First-principles data

transition-state theory on ωB97M-V//r2SCAN+rVV10 run on amorphous HfO2 with 6.7 OH per nm², reaction [C6H6O3P]* + HfCl4 → Cl* + [C6H6O3P]HfCl3* at a full inhibitor layer of phenylphosphonic acid (bound by PhPO3H2 + OH* → PC6H5O3* + H* + H2O; 3.3 per nm²), 1.19 nm² cell, gas at 10 Pa (remark: not checked against measurements; from a constrained structure, not a true saddle; in the adsorbed product the ligand only bridges to the surface; one patch of a glass that a learned potential made; the top may be a constrained point on the way into the layer; the top of the way in, as none of the reaction's own was located; with estimated vibrations) finished: log10 of the reverse rate constant in s⁻¹ at 250 °C = 4.6
rev-vdW-DF2//r2SCAN+rVV10 run on SiO₂(101) (α-cristobalite, 4.9 single SiOH/nm²), reaction O-H* + HfCl4 → O-HfCl3* + HCl at a full inhibitor layer of (dimethylamino)trimethylsilane (bound by SiMe3(NMe2) + H* → SiC3H9* + C2H7N; 2.5 per nm²), less one molecule per cell,, 1.63 nm² cell (remark: not checked against measurements) finished: ΔE_rxn (separated reactants → separated products) = -0.06 eV